With DFT (PBEsol), we obtain for SrYZn [P4/nmm] a K0 of 31 GPa.
With PET-MAD-S 1.6 (machine-learned potential), we obtain for ZrTiNb2Si2 [P4mm] a C11 of 150.4 GPa, a C12 of 181.2 GPa, a C13 of 72.98 GPa, a C33 of 309.2 GPa and a C44 of 66.22 GPa.
With hybrid DFT (HSE06), we obtain for SrP₃ [C2/m] a calculated Eg^dir of 1.527 eV.
With DFT (PBEsol), we obtain for SnCa₈GeP₂ [I4/mmm] (at p = 2 GPa) an electronic density of states near the Fermi level (within about 0.4 eV) of 0.382 states/eV per atom.
With PET-OMat-S (machine-learned potential), we obtain for Al₃RhNiNb [I4/mmm] a polycrystalline transverse sound velocity of 3.168 km/s and a Debye temperature (elastic) of 436.1 K.
With hybrid DFT (HSE06), we obtain for GaZn₂AuSr [Imm2] a formation energy from the elements of -0.41 eV per atom.
With PET-OMAD-S (machine-learned potential), we obtain for MgBe2Te3 [Cc] a polycrystalline shear modulus in the Voigt-Reuss-Hill approximation of 23.89 GPa, a VRH-averaged elastic modulus E of 61.56 GPa, an isotropic Poisson ratio (VRH) of 0.288, a polycrystalline longitudinal sound velocity of 4.164 km/s, a polycrystalline transverse sound velocity of 2.271 km/s and a Debye temperature (elastic) of 256.6 K.
Calculations on Ir₁₀MoTa [C2/m] with PET-OMat-S (machine-learned potential) yield a formation energy from the elements of -0.32 eV per atom.